DFT results

optB86b-vdW on r2SCAN geometries predicts that K diffusing by the vacancy mechanism in cubic RuSi (Pm-3m, cubic) (occupying the Ru lattice site, associated with a missing Ru atom) (remark: not checked against measurements; an upper bound; activation energies built on it missed their lab check) has an activation energy for migration in three dimensions of 3.11 eV and a highest saddle-point energy for solute jumps, relative to the most stable solute–vacancy pair of 0.17 eV.
optB86b-vdW on r2SCAN geometries predicts that La diffusing by the vacancy mechanism in cubic IrAl (Pm-3m, cubic) (occupying the Ir lattice site, associated with a missing Ir atom) (remark: not checked against measurements; an upper bound; activation energies built on it missed their lab check) has an activation energy for migration in three dimensions of 3.73 eV and a highest saddle-point energy for solute jumps, relative to the most stable solute–vacancy pair of 0.94 eV.
RPBE on r2SCAN geometries gives Li hopping between interstitial positions in cubic ZrC (Fm-3m, cubic) (remark: not checked against measurements) an activation energy for migration in three dimensions of 1.36 eV and a highest saddle-point energy along the Li diffusion path relative to bulk Li of 4.62 eV.
RPBE on r2SCAN geometries predicts that La diffusing by the vacancy mechanism in hexagonal TaB2 (P6/mmm, hexagonal) (occupying the Ta lattice site, associated with a missing Ta atom) (remark: not checked against measurements; activation energies built on it missed their lab check) has a migration energy in the (001) plane of 5.68 eV, an upper limit on the migration energy for diffusion in all three dimensions of 8.62 eV and a highest saddle-point energy for solute jumps, relative to the most stable solute–vacancy pair of 3.96 eV.